First-principles data

Formula & System & Method & Remark & Result \\
\hline
low-density a-InGaZnO$_{4}$ model with ρ = 5.24 g·cm⁻³ & In atom (bonded to 5 O; 3.99 Å from the defect) at an O vacancy holding two H (charge +2; as one H on metal and a hydroxyl; the missing O was bonded to 2 In and 2 Zn; nearest metals Zn at 1.9 Å, Zn at 2.0 Å, In at 2.3 Å, In at 2.7 Å and Ga at 3.5 Å) & r2SCAN meta-GGA & such values missed their lab check, which had only other elements; a learned potential made the glass & ¹¹⁵In quadrupolar coupling constant C_Q 282 MHz; quadrupolar asymmetry 0.28 \\
methylated amorphous SiO$_{2}$ with 2.8 Si-CH$_{3}$/nm² and 1.4 OH/nm² (model of SiOCH) & reaction O-H* + Ru(tmm)(CO)3 → O-Ru(CO)3(tmm·H)* (Ru(tmm)(CO)3 = tricarbonyl(trimethylenemethane)ruthenium) at a full inhibitor layer of tris(dimethylamino)(methyl)silane (bound by SiMe(NMe2)3 + H* → SiC5H15N2* + C2H7N; 0.7 per nm²), 1.45 nm² slab cell, gas phase at 10 Pa & transition-state theory on rev-vdW-DF2//r²SCAN+rVV10 & not checked against measurements; one patch of a glass that a learned potential made; the slab may have a lower form; with estimated vibrations & log10 of the forward rate constant from the adsorbed state (s⁻¹) at 250 °C -4.1 \\